Computed values

A (110)-oriented slab of CuPt₃ (film thickness ~10 Å, {100}-oriented with respect to the parent cubic axes, Ti in place of the outermost Pt) was studied in HSE06 hybrid DFT, where its density of states within about 0.2 eV of the Fermi level equals 0.452 states/eV per atom, its spin polarisation near the Fermi level equals 15.84 % and its largest spin moment on one atom equals 1.270 μB.
A neutral Pt-on-La antisite in LaPt4Zn2Al (space group R-3m) (32-atom cell) was studied in r2SCAN meta-GGA, where its density of states within about 0.4 eV of the Fermi level equals 0.383 states/eV per atom.
Within HSE06 hybrid DFT, a (100) slab of monoclinic CdCs₂AsH (space group P2₁/m) (7.2 Å slab) is found to have a computed band gap of 1.71 eV.
Within HSE06 hybrid DFT, neutral interstitial germanium in trigonal GeSi₃C₃Sn (space group P3m1) (48-atom simulation cell, with respect to the elemental phases) (remark: doubtful: it includes the strain energy of another functional's geometry) is found to have a formation energy of 1.05 eV.
Arsenic replacing sulfur (site 4 of 5) in monoclinic ordered MoReS₂.₅Te₁.₅ (space group Pm) (1 in every 10 substituted) was studied in DFT-LDA, where its density of states within about 0.4 eV of the Fermi level equals 0.399 states/eV per atom.
Within DFT (PBEsol), a neutral phosphorus-on-antimony antisite in rhombohedral ordered InP₀.₇₅Sb₀.₂₅ (space group R3m) (32-atom simulation cell, with respect to the elemental phases) is found to have a formation energy of -0.51 eV.
A neutral titanium-on-vanadium antisite (site 2 of 2) in rhombohedral V₂TaTiO₆ (space group R3) (40-atom simulation cell, with respect to the elemental phases) was studied in DFT-LDA (remark: doubtful: it includes the strain energy of another functional's geometry), where its formation energy equals -2.06 eV.
Within DFT (PBEsol), rhombohedral Zn₄CuAu₂ (space group R-3m) is found to have a density of states within about 0.2 eV of the Fermi level of 0.269 states/eV per atom.